GGA-PBEsol run on anatase TiO2 with 1 Y for Ti and 1 P for Ti in 16 formula units, lowest arrangement found, stress-free, space group Pm, the ideal anatase cell's axes a ≤ b, single domain at 0 K and fixed strain (remark: the same calculation in r2SCAN+rVV10 missed its lab check; the cell is polar, so this may be a frozen ferroelectric's response) finished: large-signal ε_r (E ∥ a, ±1 MV/cm) = 61.5, P_ind along a at 1 MV/cm = 5.36 μC cm⁻², energy-storage density W at E = 1 MV/cm (E ∥ a) = 2.37 J/cm³
DFT-LDA run on (Nb, N) co-substituted perovskite SrZrO3 (1 Nb on Zr sites and 1 N on O sites per 8 formula units), lowest-energy configuration found, zero stress, space group P1, pseudocubic axes a ≤ b ≤ c, single-domain response at 0 K and constant strain (remark: not checked against measurements; the cell is polar, so this may be a frozen ferroelectric's response) finished: large-signal ε_r (E ∥ a, ±1 MV/cm) = 39.5, induced polarization P_ind (1 MV/cm, E ∥ a, stiffer sense) = 3.40 μC cm⁻², volumetric energy density on charging to 1 MV cm⁻¹ in the dielectrically stiffer sense along a = 1.69 J/cm³, electric-field-induced polarisation at 1 MV/cm along the softer of the ±a directions = 3.42 μC cm⁻², energy-storage density W at E = 1 MV/cm (E ∥ a, softer sense) = 1.70 J/cm³
DFT-LDA run on a (110) superlattice of rock-salt MgO and ZnO, 1 and 1 cation planes in turn, stress-free, space group P4/mmm, pseudocubic axes a ≤ b, single domain at 0 K and fixed strain (remark: not checked against measurements; r2SCAN+rVV10 misses the rise in permittivity seen in real (Be,Mg)O films) finished: mean out-of-plane relative permittivity over a field sweep of ±1 MV cm⁻¹ = 15.4, ΔP_⊥ at an out-of-plane field of 1 MV/cm = 1.27 μC cm⁻², stored energy density ∫E dP from 0 to 1 MV/cm normal to the layers = 0.64 J/cm³
r2SCAN+rVV10 with PBEsol's Born charges and ε∞ run on perovskite BaTiO3 with 1 K for Ba and 1 Nb for Ti in 8 formula units, one quasi-random cell, stress-free, space group Cm, pseudocubic axes a ≤ b ≤ c, single domain at 0 K and fixed strain (remark: this method missed its lab check; the cell is polar, so this may be a frozen ferroelectric's response) finished: large-signal permittivity along b over ±1 MV/cm = 71.1, induced polarization ΔP_b at 1 MV/cm (E ∥ b, polarity with the weaker response) = 4.56 μC cm⁻², stored energy density U under an electric field of 1 MV/cm in the less polarizable sense along b = 2.13 J/cm³, ΔP_b from 0 to 1 MV/cm (E ∥ b, softer sense) = 7.86 μC cm⁻², energy storage density at 1 MV/cm along b, in the softer direction = 4.15 J/cm³
DFT-LDA run on Ruddlesden–Popper (RP) compound Sr4Ti3O10, (001) film clamped to the lattice of LaNiO3, space group Cmce, the ideal Ruddlesden-Popper cell's axes a ≤ b, single domain at 0 K and fixed strain (remark: the same calculation in r2SCAN+rVV10 missed its lab check; the Ruddlesden-Popper cell can't hold tilts that may lower it) finished: through-thickness large-signal dielectric constant κ for a ±1 MV/cm field swing = 47.8, change in out-of-plane polarization from 0 to 1 MV/cm = 4.15 μC cm⁻², out-of-plane energy storage density at 1 MV/cm = 2.06 J/cm³
GGA-PBEsol run on perovskite PbTiO3, (110) film at -2% biaxial strain, space group Pm, pseudocubic axes a ≤ b, single domain at 0 K and fixed strain (remark: the same calculation in r2SCAN+rVV10 missed its lab check; the cell is polar, so this may be a frozen ferroelectric's response) finished: through-thickness large-signal dielectric constant κ for a ±1 MV/cm field swing = 72.4, P_ind normal to the film (E = 1 MV/cm, stiffer sense) = 5.27 μC cm⁻², out-of-plane energy storage density at 1 MV/cm (stiffer polarity) = 2.52 J/cm³
DFT-LDA run on perovskite-type SrZrO3 in which hafnium replaces 6 of the zirconium atoms in 8 formula units, one quasi-random atomic arrangement, lattice vectors frozen at their stress-free values, symmetry P21/m, pseudo-cubic axes a, b, c from shortest to longest, one domain at 0 K (remark: not checked against measurements) finished: large-signal ε_r (E ∥ a, ±1 MV/cm) = 30.7, P_ind along a at 1 MV/cm = 2.63 μC cm⁻², energy-storage density W at E = 1 MV/cm (E ∥ a) = 1.32 J/cm³
r2SCAN+rVV10 with PBEsol's Born charges and ε∞ run on perovskite BaZrO3 containing 1 Ba vacancy and 2 interstitial H per 8 formula units, most favourable arrangement found, vanishing stress tensor, Pmm2, pseudocubic setting a ≤ b ≤ c, single domain at 0 K, mechanically clamped (remark: not checked against measurements) finished: large-signal ε_r (E ∥ a, ±1 MV/cm) = 38.9, P_ind along a at 1 MV/cm = 3.36 μC cm⁻², energy-storage density W at E = 1 MV/cm (E ∥ a) = 1.67 J/cm³